compound & symmetry & case & method & remark & substitutional energy [eV] \\
\hline
Al$_3$Ru$_2$ & I4/mmm, No. 139 & substitutional Cr impurity at the Al site (next to 6 Al and 8 Ru), substitution level 1/15 & rev-vdW-DF2 & doubtful: it includes the strain energy of another functional's geometry & 1.7 \\
SnZn$_2$Ag$_2$ & P4/mbm, No. 127 & substitutional Li impurity at the Zn site, substitution level 1/12 & r²SCAN+D3(BJ)-ATM+SOC & doubtful: it includes the strain energy of another functional's geometry & -0.7 \\